Computed values

dimethylamine (DMA) on clean Ru(10-10) (1.09 intact molecules per nm²) was studied in vdW-DF2 (remark: the same calculation in r2SCAN+rVV10 missed its lab check), where its adsorbate binding energy E_b (more negative = stronger binding) equals -1.22 eV.